Calculated properties

a parallel bilayer of MoSe2 midway between AbA BcB and AbA CaC stacking, sites lettered from the bottom, anions in capitals, doped by two symmetric gates, carriers at 300 K, atoms held fixed by rev-vdW-DF2 with spin-orbit coupling (remark: not checked against measurements) => electronic free energy Fel referenced to AbA BcB stacking at a sheet hole density of 3×10¹³ cm⁻² 18.53 meV per unit cell, electronic free energy Fel referenced to AbA BcB stacking at a sheet hole density of 1×10¹³ cm⁻² 17.89 meV per unit cell, electronic free energy Fel referenced to AbA BcB stacking at a sheet hole density of 0.3×10¹³ cm⁻² 17.57 meV per unit cell, electronic free energy relative to AbA BcB stacking with no carriers 17.43 meV per unit cell, electronic free energy vs. AbA BcB stacking at 0.3×10¹³ e⁻/cm² 17.44 meV per unit cell, electronic free energy vs. AbA BcB stacking at 1×10¹³ e⁻/cm² 17.45 meV per unit cell
R-stacked bilayer WS₂ halfway between the AbA BcB and AbA CaC stackings, anions in capital letters, lowest plane first, gate-doped equally from both sides, carrier distribution at 300 K, atoms not allowed to move by rev-vdW-DF2 (remark: not checked against measurements) => electronic free energy Fel referenced to AbA BcB stacking at a sheet hole density of 3×10¹³ cm⁻² 16.28 meV per unit cell, electronic free energy Fel referenced to AbA BcB stacking at a sheet hole density of 1×10¹³ cm⁻² 15.72 meV per unit cell, electronic free energy Fel referenced to AbA BcB stacking at a sheet hole density of 0.3×10¹³ cm⁻² 15.46 meV per unit cell, electronic free energy relative to AbA BcB stacking with no carriers 15.34 meV per unit cell, electronic free energy vs. AbA BcB stacking at 0.3×10¹³ e⁻/cm² 15.34 meV per unit cell, electronic free energy vs. AbA BcB stacking at 1×10¹³ e⁻/cm² 15.34 meV per unit cell